Calculated properties

aqueous SiF3-OSi(OH)3 + HF2⁻ reaction (Si–O cleavage, SiO2 cluster model), 1 further explicit water, etchant at 1 mol/L, associative path / LC-ωPBE-D3(BJ)/SMD//B3LYP-D4 (remark: this method missed its lab check; with so few waters the separated reactants lie too high, so the etchant seems too reactive) / ΔG of the reactant complex vs. separated reactants (25 °C) 7.8 kJ/mol / Gibbs energy of activation Δ‡G for TS1 measured from the isolated reactants (formation of the Si-F bond, 25 °C) 14.9 kJ/mol / G(first intermediate, adduct) − G(separated reactants) at 25 °C -23.4 kJ/mol / ΔG‡ of TS2 (Si–F bond making with H transfer, 25 °C) measured from the separated reactants 7.4 kJ/mol / Gibbs free energy change from the separated reactants to the second intermediate, an adduct, at 25 °C -4.2 kJ/mol / G_rel of the 3rd TS (H transfer, T = 25 °C, zero at separated reactants) 12.7 kJ/mol
bare hexagonal La2O3(0001) surface, surface O atom (bonded to 3 La, and to Si of the adsorbate; 0.6 Å above the adsorbate-free surface's top heavy atom) beside intact adsorbed SiMe2(NMe2)2, coverage 0.83 per nm² / r2SCAN on r2SCAN+rVV10 geometries (remark: a little less sure, as it converged slowly) / Q_Bader of O (final state, incl. core-hole charge) -0.91 e
gaseous As(O)H2, name: dihydridooxoarsenic / binary-encounter-Bethe (BEB) theory on G0W0 levels//ωB97X-D3(BJ) (remark: not checked against measurements) / total electron-impact ionization cross section at 12 eV 0.212 Å² / total electron-impact ionization cross section at 15 eV 0.896 Å² / total electron-impact ionization cross section at 20 eV 2.31 Å² / total electron-impact ionization cross section at 30 eV 4.28 Å² / total electron-impact ionization cross section at 50 eV 5.85 Å² / total electron-impact ionization cross section at 70 eV 6.17 Å²
the gas-phase dissociative ionization e⁻ + Y(OH)(OiPr)2 → Y(OH)(OiPr)⁺ + OiPr + 2 e⁻ / r2SCAN-D4//ωB97X-D3(BJ) (remark: not checked against measurements) / minimum energy thermochemically required for the reaction at 0 K 10.02 eV